According to r2SCAN+rVV10, In1 Sb1 Sn1 Te1 (R3m, no. 160) has a mass density of 6.89 g cm⁻³, an energy relative to competing phases of 58 meV atom⁻¹, a cohesive energy per atom of 3.04 eV per atom and a density of states at the Fermi level of 0.38 per eV per atom.
At the DFT-r2SCAN level, Li4Ca3Si2N6 (C2/m) shows a mass density of 2.86 g cm⁻³, an energy relative to competing phases of 7 meV atom⁻¹ and a cohesive energy per atom of 4.52 eV per atom.
At the r2SCANh level, Al8 As7 Bi1 S8 Zn8 (Cm, no. 8) shows a mass density of 4.13 g cm⁻³.
At the DFT-r2SCAN level, B2 Co1 (P2<sub>1</sub>/m, no. 11) shows a mass density of 5.81 g cm⁻³, an energy relative to competing phases of 140 meV atom⁻¹, a cohesive energy per atom of 5.75 eV per atom and a density of states at the Fermi level of 0.19 per eV per atom.
At the DFT-r2SCAN level, Cu3 La1 (Cmcm, no. 63) shows a mass density of 7.78 g cm⁻³, an energy relative to competing phases of 56 meV atom⁻¹, a cohesive energy per atom of 4.01 eV per atom and a density of states at the Fermi level of 0.70 per eV per atom.
At the DFT-r2SCAN level, O13 Si3 Sr1 Y4 (P1, no. 1) shows a mass density of 4.63 g cm⁻³, an energy relative to competing phases of 13 meV atom⁻¹ and a cohesive energy per atom of 6.85 eV per atom.
According to r2SCAN+rVV10, Cs1 Hf10 Te4 (P4/mmm, no. 123) has a mass density of 9.73 g cm⁻³, an energy relative to competing phases of 21 meV atom⁻¹, a cohesive energy per atom of 5.70 eV per atom and a density of states at the Fermi level of 0.57 per eV per atom.
According to DFT-r2SCAN, Ca6 Ga2 Ir1 (P-62m, no. 189) has a mass density of 3.79 g cm⁻³, an energy relative to competing phases of 40 meV atom⁻¹, a cohesive energy per atom of 3.18 eV per atom and a density of states at the Fermi level of 0.48 per eV per atom.